* Al$_{2}$Ti in Cmmm, O$_{\mathrm{i}}$–V$_{\mathrm{Al}}$ pair, Al(4j) vacancy, axes chosen with b > a: PBEsol (remark: not checked against measurements) formation energy relative to that of O's most stable site (extreme Al-rich limit, where a native defect costs no energy) 1.40 eV, formation energy relative to that of O's most stable site (extreme Ti-rich limit, where a native defect costs no energy) 0.67 eV, formation energy relative to that of O's most stable site (chemical potentials midway between their two extremes) 1.04 eV
* AuAl in P21/m, interstitial O next to a vacancy of Al, vacancy on the 2e Al site whose nearest neighbor is Au at 2.59 Å, cell with β = 92°: PBEsol (remark: not checked against measurements; a lower pair with a displaced host atom isn't counted; only metastable, as the same atoms are lower as a pair) formation energy relative to that of O's most stable site (extreme Au-rich limit, where a native defect costs no energy) 1.34 eV, formation energy relative to that of O's most stable site (extreme Al-rich limit, where a native defect costs no energy) 3.25 eV, formation energy relative to that of O's most stable site (chemical potentials midway between their two extremes) 2.30 eV